We ran r2SCAN meta-GGA on PdIn6Ge2 (P-62m) and found that its formation energy is -0.07 eV atom⁻¹.